Simulation summary

crystal, system, theory, remark, result
Ru at the Σ5 (310)[001] symmetric tilt grain boundary in fcc Rh, "substituting for Rh, 4.38 solute atoms per nm²", PBEsol + Landauer transport, the same calculation in r2SCAN missed its lab check on pure metals' clean boundaries; may not be converged, specific resistance added to the clean boundary's 0.047 fΩ m²; specific resistance 0.591 fΩ m²; mean electron reflection probability 58.1 %; Landauer conductance per area 0.9837 ×10¹⁵ S/m²
interstitial H at the Σ9 (221)[1-10] symmetric tilt grain boundary in fluorite CoSi2, solute coverage of 0.79 nm⁻², LAK + Landauer transport, the same calculation in r2SCAN missed its lab check on pure metals' clean boundaries; may not be converged, specific resistance added to the clean boundary's 0.020 fΩ m²; specific resistance 2.07 fΩ m²; mean electron reflection probability 62.6 %; Landauer conductance per area 0.3018 ×10¹⁵ S/m²
Ni-doped Σ5 (310)[001] symmetric tilt grain boundary in fcc Cu, "substituted for Cu, areal solute concentration 4.95 atoms/nm²", r2SCAN + Landauer transport, this method missed its lab check on pure metals' clean boundaries; the solute hardly binds there; the solute's site lies off the boundary plane, specific resistance added to the clean boundary's 0.094 fΩ m²; specific resistance 0.247 fΩ m²; mean electron reflection probability 22.0 %; Landauer conductance per area 0.8923 ×10¹⁵ S/m²
N at the Σ9 (221)[1-10] symmetric tilt grain boundary in bcc Mo, "interstitial, 1.12 solute atoms per nm²", LAK + Landauer transport, the same calculation in r2SCAN missed its lab check on pure metals' clean boundaries; may not be converged, specific resistance added to the clean boundary's 0.042 fΩ m²; specific resistance 0.986 fΩ m²; mean electron reflection probability 53.2 %; Landauer conductance per area 0.5391 ×10¹⁵ S/m²
Cl substituting for Al at the Σ3 (111)[1-10] symmetric tilt grain boundary in CsCl-type RuAl, 1.62 solute atoms per nm², LAK + Landauer transport, the same calculation in r2SCAN missed its lab check on pure metals' clean boundaries; may not be converged, specific resistance added to the clean boundary's 0.070 fΩ m²; specific resistance 1.60 fΩ m²; mean electron reflection probability 68.9 %; Landauer conductance per area 0.4308 ×10¹⁵ S/m²
θ-CuAl2 (101)[010] STGB containing Mg substituted for Al, solute coverage of 4.34 nm⁻², PBEsol + Landauer transport, the same calculation in r2SCAN missed its lab check on pure metals' clean boundaries; a lower structure of the clean boundary exists; may not be converged, specific resistance added to the clean boundary's 0.133 fΩ m²; specific resistance 0.770 fΩ m²; mean electron reflection probability 43.8 %; Landauer conductance per area 0.5686 ×10¹⁵ S/m²
"O solute occupying an interstitial site at a Σ75 (3 -4 0)/(2 -11 10) asymmetric boundary in bcc W, θ = 52.2°", "stability rank 1 (of 117 sites, from the most stable down) by ML interatomic potential, 0.66 solute atoms per nm² of area", PBEsol + Landauer transport, the same calculation in r2SCAN missed its lab check on pure metals' clean boundaries, specific resistance added to the clean boundary's 0.004 fΩ m²; specific resistance 1.48 fΩ m²; mean electron reflection probability (incident from the (3 -4 0) grain) 56.6 %; mean electron reflection probability (incident from the (2 -11 10) grain) 57.2 %; Landauer conductance per area 0.3846 ×10¹⁵ S/m²
hcp Ru (10-13)[1-210] symmetrical tilt grain boundary containing B, "interstitial occupancy, solute areal density of 4.5×10¹⁴ cm⁻²", PBEsol + Landauer transport, the same calculation in r2SCAN missed its lab check on pure metals' clean boundaries; may not be converged, specific resistance added to the clean boundary's 0.047 fΩ m²; specific resistance 0.367 fΩ m²; mean electron reflection probability 39.1 %; Landauer conductance per area 1.064 ×10¹⁵ S/m²
H at the asymmetric 52.2° grain boundary (3 -4 0)/(2 -11 10) (Σ75) in fcc Ir, "lowest arrangement found, 3.61 solute atoms per nm²", PBEsol + Landauer transport, the same calculation in r2SCAN missed its lab check on pure metals' clean boundaries, specific resistance added to the clean boundary's 0.002 fΩ m²; specific resistance 0.575 fΩ m²; mean electron reflection probability (incident from the (3 -4 0) grain) 54.4 %; mean electron reflection probability (incident from the (2 -11 10) grain) 53.7 %; Landauer conductance per area 0.9399 ×10¹⁵ S/m²
B substituting for Si at the (131) twin boundary in C54 TiSi2, "2.74 solute atoms per nm², with a the shortest axis and c the longest", r2SCAN + Landauer transport, this method missed its lab check on pure metals' clean boundaries; may not be converged, specific resistance added to the clean boundary's -0.050 fΩ m²; specific resistance 1.90 fΩ m²; mean electron reflection probability 54.2 %; Landauer conductance per area 0.2858 ×10¹⁵ S/m²
"Al-site Rh at a CsCl-type RhAl asymmetrical GB (Σ75, (3 -4 0)/(2 -11 10), 52.2°)", "energetically preferred among the arrangements tried, N_antisite/A = 1.5 nm⁻²", r2SCAN + Landauer transport, this method missed its lab check on pure metals' clean boundaries; includes any change in the boundary's own structure, specific resistance added to the clean boundary's -0.98 fΩ m²
N at the asymmetric 52.2° grain boundary (3 -4 0)/(2 -11 10) (Σ75) in CsCl-type NiAl, "lowest arrangement found, 3.25 solute atoms per nm²", LAK + Landauer transport, the same calculation in r2SCAN missed its lab check on pure metals' clean boundaries; includes any change in the boundary's own structure; may depend on the cell's size; may not be converged, specific resistance added to the clean boundary's 0.297 fΩ m²